Computed values

| crystal | space group | case | method | remark | result |
|---|---|---|---|---|---|
| Mo₂Si₃C₅ | R3m | - | DFT-r2SCAN | - | density of states within about 0.2 eV of the Fermi level 0.305 states/eV per atom |
| Ti2Al | I4/mmm | - | DFT-HSE06 | - | density of states within about 0.2 eV of the Fermi level 0.360 states/eV per atom; mean Fermi velocity 5.392 10⁵ m/s |
| rock-salt InN | Fm3̄m | - | DFT-PBEsol | - | density of states within about 0.2 eV of the Fermi level 0.020 states/eV per atom |
| Zr2AuAg | I4/mmm | - | DFT-PBEsol | - | density of states within about 0.2 eV of the Fermi level 0.992 states/eV per atom; mean Fermi velocity 5.164 10⁵ m/s; shear modulus (Hill average) 39.17 GPa; Young's modulus (Hill average) 106.8 GPa; elastic constant C11 155.5 GPa; elastic constant C12 101.6 GPa |
| HfNbAg | P4/nmm | - | DFT-PBEsol | - | density of states within about 0.2 eV of the Fermi level 0.816 states/eV per atom; shear modulus (Hill average) 57.70 GPa; Young's modulus (Hill average) 152.9 GPa; elastic constant C11 211.2 GPa; elastic constant C12 111.7 GPa; elastic constant C13 114.8 GPa |
| TiFeCoSi | F4̄3m | -0.75% (001) biaxial strain | WC | - | density of states within about 0.2 eV of the Fermi level 0.497 states/eV per atom; mean Fermi velocity 2.177 10⁵ m/s; spin polarisation near the Fermi level 96.22 %; largest spin moment on one atom 0.584 μB |
| NbTa2Mo | Fm-3m | - | DFT-PBEsol | - | density of states within about 0.2 eV of the Fermi level 1.071 states/eV per atom; mean Fermi velocity 6.036 10⁵ m/s; Drude plasma energy (mean over directions) 8.560 eV; resistivity times mean free path, ρλ (mean over directions) 4.826 10⁻¹⁶ Ω m² |
| ScZrRhCu | F4̄3m | - | DFT-PBEsol | - | density of states within about 0.2 eV of the Fermi level 0.746 states/eV per atom; mean Fermi velocity 3.925 10⁵ m/s; shear modulus (Hill average) 40.97 GPa; Young's modulus (Hill average) 112.0 GPa; elastic constant C11 180.4 GPa; elastic constant C12 119.4 GPa |
| W4MoC5 | Amm2 | - | WC | - | density of states within about 0.2 eV of the Fermi level 0.163 states/eV per atom |
| ZrSnS₂Te₂ | P3m1 | - | r²SCAN+D3(BJ)+SOC | - | density of states within about 0.2 eV of the Fermi level 0.165 states/eV per atom |
| NaO₃ | P2₁ | at 20 GPa | mBEEF | doubtful: the cell's symmetry or starting geometry may have kept it from a lower structure | density of states within about 0.2 eV of the Fermi level 0.525 states/eV per atom |
| MgCu2Zn | P4/mmm | - | r²SCAN+SOC | - | density of states within about 0.2 eV of the Fermi level 0.252 states/eV per atom |